Computed values

Q: What does LDA give for InAlP2 (R3m) (+2.4% uniaxial strain along [11-20])?
A: The hole effective mass (harmonic mean over directions) is 0.245 m_0, the E_strained − E_unstrained is 4.097 meV/atom and the uniaxial stress σ (positive in tension) is 2.435 GPa.

Q: What does optB88-vdW give for lithium ditungstate (P-1) (+1% biaxial strain in the (001) plane) (remark: doubtful)?
A: The hole effective mass (harmonic mean over directions) is 4.425 m_0.

Q: What does PBEsol give for MgScS2I (I-4m2)?
A: The hole effective mass (harmonic mean over directions) is 0.977 m_0, the G_Hill is 14.05 GPa, the VRH Young's modulus is 38.72 GPa, the C11 is 60.79 GPa and the C12 is 43.05 GPa.

Task: estimate the GLLB-SC result for KLi6BiO6 (R-3m) (+1% uniaxial strain along [1-100]) (remark: doubtful).
Answer: hole effective mass (harmonic mean over directions) 1.823 m_0

Q: What does PBE give for BaPbTi2O6 (Pmm2) (+3% biaxial strain in the (100) plane, other dimensions held) (remark: doubtful)?
A: The hole effective mass (harmonic mean over directions) is 1.492 m_0.

Q: What does r2SCAN give for LiLaTi2O6 (Pmm2) (remark: doubtful)?
A: The hole effective mass (harmonic mean over directions) is 1.461 m_0.

Task: estimate the LDA result for PbSnTi2O6 (P4/mmm).
Answer: hole effective mass (harmonic mean over directions) 0.353 m_0

Q: What does r2SCAN+rVV10 give for lead(II) oxide (Cmce) (remark: doubtful)?
A: The hole effective mass (harmonic mean over directions) is 1.918 m_0.